Calculated properties

Formula; Space group; Functional; Result
RbK3Na2As2; P3m1; r2SCAN+rVV10; "mean Bader effective charge QB of Rb 0.65 e; mean Bader effective charge QB of K 0.70 e; mean Bader effective charge QB of Na 0.75 e; mean Bader effective charge QB of As -2.13 e"
NpHgTl₂Br₆; R3, #146; r2SCAN+U; "mean Bader effective charge QB of Tl 0.72 e; mean Bader effective charge QB of Hg 0.03 e; mean Bader effective charge QB of Np 2.17 e; mean Bader effective charge QB of Br -0.61 e"
AlZnAu₂Sr; I4̄m2, #119; r2SCAN meta-GGA; "mean Bader effective charge QB of Sr 1.45 e; mean Bader effective charge QB of Au -1.65 e; mean Bader effective charge QB of Zn 0.31 e; mean Bader effective charge QB of Al 1.55 e"
CaBaS₂; P4/nmm, #129; r2SCAN+rVV10; "mean Bader effective charge QB of Ba 1.43 e; mean Bader effective charge QB of Ca 1.55 e; mean Bader effective charge QB of S -1.49 e"
CdBiO₃; R3, #146; r2SCAN meta-GGA; "mean Bader effective charge QB of Bi 2.24 e; mean Bader effective charge QB of Cd 1.33 e; mean Bader effective charge QB of O -1.19 e"
C₄H₇N₈NaO₃; P1̄, #2; r2SCAN+rVV10; "mean Bader effective charge QB of Na 0.89 e; mean Bader effective charge QB of C 0.90 e; mean Bader effective charge QB of O -1.26 e; mean Bader effective charge QB of N -0.59 e; mean Bader effective charge QB of H 0.57 e"
Hf2Ni3Ga5; Cmc21; r2SCAN meta-GGA; "mean Bader effective charge QB of Hf 1.60 e; mean Bader effective charge QB of Ni -0.89 e; mean Bader effective charge QB of Ga -0.11 e"
Sn₂AuRhLa; P4/nmm, #129; r2SCAN meta-GGA; "mean Bader effective charge QB of La 1.60 e; mean Bader effective charge QB of Rh -1.16 e; mean Bader effective charge QB of Au -0.88 e; mean Bader effective charge QB of Sn 0.22 e"
Ga₂Cu₂PtNi₂; C2/m, #12; r2SCAN meta-GGA; "mean Bader effective charge QB of Ni -0.11 e; mean Bader effective charge QB of Pt -0.97 e; mean Bader effective charge QB of Cu 0.07 e; mean Bader effective charge QB of Ga 0.53 e"
K2YGaBr6; R3; r2SCAN+rVV10; "mean Bader effective charge QB of K 0.86 e; mean Bader effective charge QB of Y 2.09 e; mean Bader effective charge QB of Ga 0.70 e; mean Bader effective charge QB of Br -0.75 e"
CoYSi; P4/nmm, #129; r2SCAN meta-GGA; "mean Bader effective charge QB of Y 1.56 e; mean Bader effective charge QB of Co -0.62 e; mean Bader effective charge QB of Si -0.94 e"
Ni₄YLa₃; Pmm2, #25; r2SCAN meta-GGA; "mean Bader effective charge QB of La 1.12 e; mean Bader effective charge QB of Y 1.49 e; mean Bader effective charge QB of Ni -1.21 e"